- SnSr3Se4 (space group Pm-3m, cubic): HSE (remark: doubtful: it includes the strain energy of another functional's geometry) alloy formation enthalpy from the Fm-3m parent compounds SnSe and SrSe 46.65 meV atom⁻¹
- Sn3SrSe4 (space group Pm-3m, cubic): HSE (remark: doubtful: it includes the strain energy of another functional's geometry) alloy formation enthalpy from the Fm-3m parent compounds SnSe and SrSe 79.30 meV atom⁻¹
- SnSrSe2 (space group P4/mmm, tetragonal): PET-OMAD-S (machine-learned potential) (remark: doubtful: the cell and its end members may not have kept one structure) alloy formation enthalpy from the Fm-3m parent compounds SnSe and SrSe 3.362 meV atom⁻¹